Computed values

formula  space group  system  method  remark  result
SrAl₂TiO₆  R32  cell parameters taken from SrAl₂ZrO₆  DFT (PBE)  -  calculated band gap 1.92 eV
LaSn₃  Pm-3m  cell parameters taken from LaPb₃  rev-vdW-DF2  doubtful  density of states within about 0.2 eV of the Fermi level 0.588 states/eV per atom; mean Fermi velocity 5.857 10⁵ m/s
HfTiSe₂Te₂  P3m1  -  rev-vdW-DF2  doubtful  density of states within about 0.2 eV of the Fermi level 0.279 states/eV per atom
RbMnZn3F9  P-6c2  -  PBE+U  -  lattice constant a 7.359 Å; lattice constant c 11.54 Å
InAlGa₂N₃P  Pm  -1% equibiaxial strain in (001)  RPBE  doubtful: the gap is so narrow that the bands may be crossed or inverted  calculated band gap 0.07 eV
Hf₄Ti₃N₇  C2/m  +2% strain along [010], no Poisson relaxation  DFT-LDA  -  density of states within about 0.4 eV of the Fermi level 0.389 states/eV per atom
spinel LiV₂O₄  -  -4.5% [001] uniaxial strain  DFT-LDA  -  density of states within about 0.4 eV of the Fermi level 0.677 states/eV per atom; spin polarisation near the Fermi level 54.63 %; largest spin moment on one atom 0.962 μB
WGeSi  Cmmm  -1.2% equibiaxial strain in (001)  DFT (PBEsol)  -  density of states within about 0.2 eV of the Fermi level 0.173 states/eV per atom